{"formula": "ordered Hf₀.₅Ti₀.₅Te₂", "sg": "Imma, #74", "xc": "DFT (r2SCAN)", "unit-cell parameter a [Å]": 7.947, "cell length b [Å]": 8.098, "c [Å]": 11.30}
{"formula": "C40 CrSi2", "sg": "P6222", "case": "Bi substituting for Cr, 1 in 9", "xc": "DFT (r2SCAN)", "unit-cell parameter a [Å]": 4.523, "c [Å]": 6.415, "average distance from the dopant site to its 10 nearest neighbors [Å]": 2.732, "ΔV_atom/V_atom [%]": 9.072}
{"formula": "Ti2Ni-type Hf₂Pt", "xc": "DFT (r2SCAN)", "unit-cell parameter a [Å]": 12.45, "experiment": "a = 12.461 Å (Ti2Ni type)"}
{"formula": "BaMg2TeS2", "sg": "Immm", "xc": "hybrid DFT (HSE06)", "unit-cell parameter a [Å]": 4.208, "cell length b [Å]": 5.420, "c [Å]": 13.81, "density [g/cm³]": 3.982, "mean nearest-neighbour distance [Å]": 2.700, "average bond length from S to its 2 closest atoms [Å]": 2.486}
{"formula": "CoPtNiSi3", "sg": "R3m", "xc": "DFT (r2SCAN)", "unit-cell parameter a [Å]": 3.719, "c [Å]": 20.25}
{"formula": "F₆HgNaRb₂", "sg": "Fm3̄m, #225", "case": "substitutional Ag on the Hg site, substitution level 1/4", "xc": "DFT (r2SCAN)", "unit-cell parameter a [Å]": 8.753, "average distance from the dopant site to its 6 nearest neighbors [Å]": 2.019, "ΔV_atom/V_atom [%]": -0.754}
{"formula": "AsGa₆N₂P₃", "sg": "P3m1, #156", "case": "substitutional Se on the As site, substitution level 1/4", "xc": "DFT (r2SCAN)", "unit-cell parameter a [Å]": 3.681, "c [Å]": 18.06, "average distance from the dopant site to its 4 nearest neighbors [Å]": 2.472, "ΔV_atom/V_atom [%]": 0.643}
{"formula": "cerium(III) nitride", "sg": "Fm3̄m, #225", "case": "substitutional P on the N site, 25% P doping", "xc": "DFT-PBEsol", "unit-cell parameter a [Å]": 5.200, "average distance from the dopant site to its 6 nearest neighbors [Å]": 2.600, "ΔV_atom/V_atom [%]": 13.25}